Calculated properties

1. PdGeSe (P213): LDA density 8.02 g/cm³, energy above competing phases 21 meV/atom, states at Fermi level 0.09 per eV per atom